First-principles data

| compound | method | remark | result |
|---|---|---|---|
| Cmcm VB(010)/Fm-3m CaF2(110) interface, fit 3 | r2SCAN+rVV10 with HSE06 band edges | this method failed a lab check: a barrier's change between two metals on one substrate | electron barrier height 2.31 eV; hole barrier height 7.19 eV |
| P4/mmm TiAl(110) on I4mm BaSrTi2O6(110) [perovskite (100)] | r2SCAN+rVV10 with HSE06 band edges | this method failed a lab check: a barrier's change between two metals on one substrate | electron barrier height 0.163 eV; hole barrier height 3.14 eV |
| R3m NiS(10-11)/Fdd2 PdF4(100) interface | r2SCAN+rVV10 with HSE06 band edges | this method failed a lab check: a barrier's change between two metals on one substrate | electron barrier height 0.987 eV; hole barrier height 1.97 eV |
| P-62m Pd2Si(11-21)/P4_2/mnm ZnF2(101) interface | r2SCAN+rVV10 with HSE06 band edges | this method failed a lab check: a barrier's change between two metals on one substrate | electron barrier height 1.59 eV; hole barrier height 4.56 eV |
| P2_13 RhSi(110)/R-3c AlF3(10-14) interface | r2SCAN+rVV10 with HSE06 band edges | this method failed a lab check: a barrier's change between two metals on one substrate | electron barrier height 3.53 eV; hole barrier height 7.22 eV |
| Fm-3m Al(110)/P3_121 BaZnO2(01-12) interface | r2SCAN+rVV10 with HSE06 band edges | this method failed a lab check: a barrier's change between two metals on one substrate | electron barrier height 1.71 eV; hole barrier height 2.27 eV |
| Fm-3m TiN(100)/P-1 Mg2V2O7(001) interface | r2SCAN+rVV10 with HSE06 band edges | this method failed a lab check: a barrier's change between two metals on one substrate | electron barrier height 0.410 eV; hole barrier height 3.81 eV |
| P-31c Ti3O(10-11)/P4/mbm RbAlF4(001) interface | r2SCAN+rVV10 with HSE06 band edges | this method failed a lab check: a barrier's change between two metals on one substrate | electron barrier height 1.51 eV; hole barrier height 8.15 eV |
| Bi(0001) on TiO2(101) (rutile type) | r2SCAN+rVV10 with HSE06 band edges | - | electron barrier height 0.476 eV |
| Mo3Si/GaAs(001) contact | r2SCAN with HSE06 band edges | this method failed a lab check: a barrier's change between two contacts on one III–V crystal; this method failed a lab check: a barrier's change between two nitrides or other such compounds on Si or Ge | electron barrier height 0.622 eV; hole barrier height 0.603 eV |
| I4/mmm WSi2(001) on P-3m1 ZrSe2(0001) | r2SCAN+rVV10 with HSE06 band edges | this method failed a lab check: a barrier's change between two metals on one substrate | electron barrier height 0.151 eV; hole barrier height 0.695 eV |
| P6_222 NbSi2(10-10)/I4/mmm Rb2CaH4(001) interface | r2SCAN+rVV10 with HSE06 band edges | this method failed a lab check: a barrier's change between two metals on one substrate | electron barrier height 1.20 eV; hole barrier height 3.22 eV |
| amorphous La0.5Ta0.5O1.71N0.19 on 4H-SiC | r2SCAN with hybrid band edges | a learned potential made the glass; this method failed a lab check: barrier for electrons | conduction band discontinuity (La0.5Ta0.5O1.71N0.19 relative to 4H-SiC) 0.292 eV |
| C2/m NbTe2(20-1)/Fm-3m AgBr(110) interface, fit 2 | r2SCAN+rVV10 with HSE06 band edges | this method failed a lab check: a barrier's change between two metals on one substrate | electron barrier height 1.27 eV; hole barrier height 0.670 eV |
| Im-3m Na(110)/R-3m CdCN2(01-12) interface | r2SCAN+rVV10 with HSE06 band edges | this method failed a lab check: a barrier's change between two metals on one substrate | electron barrier height 1.18 eV; hole barrier height 2.41 eV |
| Pm-3n Nb3Ge(100)/Pnma Sr2Sn(100) interface | r2SCAN+rVV10 with HSE06 band edges | this method failed a lab check: a barrier's change between two metals on one substrate | electron barrier height -0.109 eV; hole barrier height 0.636 eV |
| Fm-3m Ag(110)/P2_12_12_1 Ag2SiO3(001) interface | r2SCAN+rVV10 with HSE06 band edges | this method failed a lab check: a barrier's change between two metals on one substrate | electron barrier height 0.411 eV; hole barrier height 1.61 eV |
| GeSe monolayer on a Cu3Au(111) electrode | r2SCAN+rVV10 with HSE06 band edges | this method failed a lab check: a barrier's change between two contacts, against spectra | electron barrier height 0.988 eV; hole barrier height 0.882 eV |
| Ni(111) on SnO2-terminated cubic perovskite-type BaSnO3(001) | r2SCAN+rVV10 with HSE06 band edges | - | electron barrier height 0.00663 eV |
| SnO monolayer on a NbS2 electrode | r2SCAN+rVV10 with HSE06 band edges | this method failed a lab check: a barrier's change between two contacts, against spectra | electron barrier height 3.21 eV; hole barrier height 0.780 eV |
| amorphous La2Sn2O7 on GaN | r2SCAN with hybrid band edges | a learned potential made the glass; this method failed a lab check: barrier for electrons | conduction band discontinuity (La2Sn2O7 relative to GaN) 0.0940 eV |
| AuAl2 on AlGaSb2(001) | r2SCAN with HSE06 band edges | this method failed a lab check: a barrier's change between two contacts on one III–V crystal; this method failed a lab check: a barrier's change between two nitrides or other such compounds on Si or Ge | electron barrier height 0.419 eV; hole barrier height 0.429 eV |
| Pm-3n Nb3Pt(110)/Ima2 Ca2Al2O5(010) interface | r2SCAN+rVV10 with HSE06 band edges | this method failed a lab check: a barrier's change between two metals on one substrate | electron barrier height 1.12 eV; hole barrier height 4.17 eV |
| TiAl(101) on ZrO2(−111) (baddeleyite type) | r2SCAN+rVV10 with HSE06 band edges | - | electron barrier height 1.20 eV |